| Crystal | Space group | Method | Remark | Energy of mixing from La2S2Po and La2Se2Po in the P-3m1 structure [meV/atom] |
|---|---|---|---|---|
| La2SeSPo | Cm | HSE | doubtful: it includes the strain energy of another functional's geometry | 14.32 |
| ordered La<sub>2</sub>Se<sub>1.5</sub>S<sub>0.5</sub>Po | Cm | HSE | doubtful: it includes the strain energy of another functional's geometry | 6.068 |